Simulation summary

| crystal | space group | method | result |
|---|---|---|---|
| KBaPaO4 | I4mm, No. 107 | HSE06 | computed band gap Eg 5.2 eV |
| C15H10CsNO4 | P21, No. 4 | r²SCAN+rVV10 | compression modulus 16 GPa |
| PrNi12B6 | Cmc21, No. 36 | r2SCAN | shortest Ni–B bond length 1.99 Å; shortest Pr–B bond length 3.04 Å |
| Zr5P2S4 | R-3m, No. 166 | r²SCAN+rVV10 | mean Bader basin volume V_Bader of Zr 13.5 Å^3; mean Bader basin volume V_Bader of P 22.4 Å^3; mean Bader basin volume V_Bader of S 25.1 Å^3 |
| silver hexafluorogermanate | P21/c, No. 14 | r2SCAN | effective mass of conduction electrons along a direction inclined 16° to the reciprocal lattice vector a* 0.53 m_0; effective electron mass m*e (⊥ to that direction) 0.48 m_0 |
| Ba3ZrSn2O9 | P-3m1, No. 164 | r²SCAN + spin-orbit coupling | band gap Eg including spin-orbit coupling (r2SCAN) 3.52 eV |
| Ba2PtZn | Amm2, No. 38 | r2SCAN | reflectivity at 450 nm 39 %; reflectivity at 550 nm 43 %; reflectivity at 633 nm 57 %; reflectivity at 650 nm 57 % |
| KCu2H3Se2O10 | C2/m, No. 12 | r²SCAN+U | avg. spin mag. moment per Cu (own + induced) 1 μB |